Simulation summary

compound	symmetry	method	result
AgZn2InTe4	I-42m	derived from AMSET without the carriers' screening of phonons (r2SCAN's bands fitted to HSE06's, with spin-orbit coupling), and from the phonons' Boltzmann equation (r2SCAN+rVV10)	peak p-type ZT at 300 K with the calculated lattice thermal conductivity 0.074
CuRh<sub>2</sub>Y<sub>3</sub>	P-3m1	r2SCAN meta-GGA	formation energy per atom -0.67 eV atom⁻¹
Ag<sub>5</sub>Al<sub>6</sub>	C2/m	r2SCAN meta-GGA	volume per atom 16.5 A^3/atom
Bi<sub>2</sub>O<sub>6</sub>Sr	P-31m	Meep, on r2SCAN+rVV10 with the gap of HSE06	flat-lens zone efficiency η under 633 nm illumination 30.3 %